Simulation summary

tetragonal Ag$_{2}$MgGeS$_{4}$ (No. 111) by PBEsol → average electron effective mass 0.30 mₑ
orthorhombic Au$_{3}$PS$_{4}$ (No. 31) by HSE06 → crystal density 6.045 g/cm³, mean nearest-neighbour distance 2.152 angstrom, unit-cell parameter a 8.476 angstrom, b-axis lattice constant 7.684 angstrom, lattice constant c 6.328 angstrom, average distance from the Au site to its 4 nearest neighbors 2.709 angstrom
4H-gallium selenide by rVV10 → lowest zone-center optical phonon frequency (negative if imaginary) 12.20 cm^-1
orthorhombic magnesium metaborate (No. 66) by PBEsol → polycrystalline shear modulus in the Voigt-Reuss-Hill approximation 62.63 GPa, VRH-averaged elastic modulus E 162.6 GPa, ν$_{VRH}$ 0.298, longitudinal wave velocity of the polycrystalline aggregate 8.265 km s⁻¹, S-wave velocity of the polycrystalline material 4.432 km s⁻¹
triclinic BaB$_{2}$SiTe$_{6}$ (No. 1) by optB86b-vdW (remark: doubtful) → harmonic mean of the directional hole effective masses 0.470 mₑ
inverse perovskite AlSc$_{3}$C by HSE06 (remark: doubtful: the average over energy may be far from the value at the Fermi level itself, and can even change the other way) → DOS within ~0.4 eV of E$_{F}$ 0.140 states/eV per atom
monoclinic Sn$_{3}$VSe$_{8}$ (No. 10) by r²SCAN+D3(BJ) → V/N 25 Å³/atom
tetragonal Al$_{3}$Co$_{2}$Nb (No. 123) by AM05 → V/N 13 Å³/atom
trigonal Sn$_{2}$TiS$_{5}$Se (No. 156) by r²SCAN+D3(BJ) → unit-cell parameter a 3.605 angstrom, lattice constant c 17.80 angstrom, crystal density 4.346 g/cm³, mean nearest-neighbour distance 2.532 angstrom
MgPdZn2 (I4/mmm) by PET-MAD-S 1.6 (machine-learned potential) → formation enthalpy -0.4 eV atom⁻¹
cubic InHgBa$_{2}$ (No. 225) by PBEsol (remark: without LO-TO splitting) → maximum zone-center phonon frequency (no LO-TO splitting) 89 cm^-1
orthorhombic AgMgCsSe$_{2}$ (No. 67) by r2SCAN → harmonic mean of the directional hole effective masses 0.792 mₑ, highest Γ-point phonon frequency of the simulation cell 342.3 cm^-1
orthorhombic MoNbSiGe (No. 25) by PET-OMAD-S (machine-learned potential) → lowest zone-center optical phonon frequency (negative if imaginary) 89.22 cm^-1
rhombohedral tin ditelluride (No. 166), at the lattice parameters of TiTe$_{2}$ by rVV10 → lowest zone-center optical phonon frequency (negative if imaginary) 69.57 cm^-1
monoclinic K$_{2}$GeBr$_{4}$ (No. 12) by HSE06 → calculated minimum direct energy gap 3.385 eV
quaternary Heusler MnCoNiSn (F-43m), -0.5% biaxial strain in the (001) plane by PBEsol+DMFT → largest persistent d-electron local moment in the paramagnet 3.602 μ_B, largest unscreened (instantaneous) d-shell local moment 3.740 μ_B